Computed values

## unsupported (001) nanosheet comprising 6 cationic layers of orthorhombic Pca21-ZrO₂, polar axis c, 1×2 cell, with 2 × (OH⁻ added on the positive face and H⁺ added on the negative face), doped with 1 Ca for Zr and 1 O vacancy per 53 Å² cell, dopants in the outermost cation layer at the polarization's positive face
r2SCAN on r2SCAN+rVV10 geometries results
remark: not checked against measurements; the doped film is only metastable
Ca solution energy with rock-salt CaO as the Ca source and monoclinic ZrO₂ as the sink: -0.522 eV per Ca

## a free-standing (110) film of 6 cation layers cut from rutile (P42/mnm) TiO2, 2×1 cell, bare, doped with 1 Ca for Ti and 1 O vacancy per 38 Å² cell, dopants in the outermost cation layer
r2SCAN on r2SCAN+rVV10 geometries results
remark: not checked against measurements
solution energy (taking up rock-salt CaO and giving off rutile TiO2): 0.086 eV per Ca
ΔE_vac(doped) − ΔE_vac(undoped) with ΔE_vac taken as dopant-side face minus far face: -1.03 eV